First-principles data

Crystal & Symmetry & System & Method & Remark & Result \\
\hline
(11-20) Ga$_{4}$AlP$_{3}$As$_{2}$ surface & R3m & 7.8-Å-thick slab & r2SCAN+SOC & - & computed band gap 1.45 eV \\
In$_{5}$GaAl$_{2}$As$_{8}$ & Pm & neutral aluminum vacancy ($\mathrm{V_{Al}}$) (site 1 of 2), 32 atoms per supercell, pure elements as reference & r2SCAN+D3(BJ)-ATM & doubtful: it includes the strain energy of another functional's geometry & defect formation energy 4.23 eV \\
Sc$_{2}$Fe$_{3}$Ir & R-3m & neutral iridium-on-iron antisite defect ($\mathrm{Ir_{Fe}}$), 24 atoms per supercell & r2SCAN & - & mean outward shift of the defect site's first shell of neighbours 0.044 Å; largest shift of a host atom 0.075 Å \\
(001) La$_{2}$Au$_{4}$Ag$_{3}$ surface & Fmmm & 14.5-Å-thick slab & r2SCAN+SOC & doubtful: it includes the strain energy of another functional's geometry & surface energy 0.89 J/m2 \\
Pd$_{3}$ZnIn$_{2}$ & P4/mmm & platinum replacing palladium ($\mathrm{Pt_{Pd}}$) (next to 4 In, 6 Pd and 4 Zn), site fraction 1/12 & HSE06 & doubtful: it includes the strain energy of another functional's geometry & substitution energy 0.11 eV \\
Pb$_{5}$SSe$_{2}$Te$_{2}$ & Immm & - & vdW-DF2 & doubtful & mean electron mass 0.16 m_e \\
TaNb2WS8 & Pmm2 & - & r2SCAN+D3(BJ) & - & density of states within about 0.4 eV of the Fermi level 0.502 states/eV per atom \\
Mg2SnSiP4 & I-4 & (100) surface, 14.5 Å film & r2SCAN+rVV10 & - & surface energy 1.17 J/m2 \\
Li$_{2}$BaNb$_{2}$O$_{7}$ & I4/mmm & neutral native niobium interstitial ($\mathrm{Nb_{i}}$), 24 atoms per supercell & MVS & doubtful & net spin moment of the cell 0.128 μB; largest spin moment on one atom 0.060 μB \\
(010) NiAuSn$_{2}$ surface & Pmmn & 9.0-Å-thick slab & PBEsol & - & surface energy 0.83 J/m2 \\
Mo$_{3}$SnS$_{5}$Se$_{3}$ & P3m1 & neutral tin-on-sulfur antisite defect ($\mathrm{Sn_{S}}$) (site 1 of 5), 36 atoms per supercell & LDA & - & net spin moment of the cell 0.000 μB; largest spin moment on one atom 0.000 μB \\
rhombohedral BiFeO$_{3}$ & R3c & beryllium replacing bismuth ($\mathrm{Be_{Bi}}$), site fraction 1/8 & rev-vdW-DF2 & - & net spin moment of the cell 0.993 μB; largest spin moment on one atom 3.598 μB \\